Q: What does r2SCAN+U (U by linear response) give for Co3F8 (space group C2/m) (element: Co)?
A: The electronic band gap from r²SCAN with its own on-site U and no intersite V is 3.16 eV.

Q: What does r2SCAN+U (U by linear response) give for F5MnRb2 (space group P4/mmm) (element: Mn)?
A: The electronic band gap from r²SCAN with its own on-site U and no intersite V is 3.17 eV.

Task: estimate the r2SCAN+U (U by linear response) result for CrCl2 (space group Pnnm) (element: Cr).
Answer: electronic band gap from r²SCAN with its own on-site U and no intersite V 4.24 eV